DFT results

- Al3O6Sc [P-3m1], -3% biaxial strain parallel to (0001): DFT-PBEsol lowest optical phonon at the zone centre (negative if imaginary) 137.3 cm⁻¹, mean electronic relative permittivity 3.658, long-wavelength refractive index (mean over directions) 1.913, birefringence (extraordinary less ordinary index) -0.071
- O5TiW [Pmn2_1], +0.5% biaxial strain parallel to (010): DFT-PBEsol longest distance from W to its first shell of neighbours 2.081 Å, strain normal to the (010) plane -0.288 %